Simulation summary

Calculations on La2Y2Sn2O (I4/mmm) with DFT (r2SCAN) yield a formation energy of -1.57 eV per atom.
Calculations on Ga2B2N2SbAs (Cm) with DFT (PBEsol) yield a density of states within about 0.2 eV of the Fermi level of 0.085 states/eV per atom.
With hybrid DFT (HSE06), we obtain for Ga6Sb5N (P31m) a calculated band gap of 0.00 eV.
Calculations on ScCN2F (Cmcm) with hybrid DFT (HSE06) yield a calculated smallest direct gap of 3.162 eV.
Calculations on TiCoRuCu (F-43m) with DFT (r2SCAN) yield a density of 8.750 g/cm³, a mean distance to the nearest neighbour of 2.558 Å, a lattice constant a of 5.906 Å and a mean distance from the Ru site to its 8 nearest neighbours of 2.558 Å.
Calculations on In6P4SbAs (Cm) (+3% biaxial strain in the (010) plane) with DFT (r2SCAN) yield a lowest optical phonon at the zone centre (negative if imaginary) of 38.82 cm⁻¹.
Calculations on LiHClBr (Cm) with AFQMC yield a cohesive energy of 2.859 eV/atom.
Calculations on Ge6SiO8 (F-43m) (at the lattice parameters of Sn6SiO8) with SCAN yield a calculated band gap of 3.11 eV.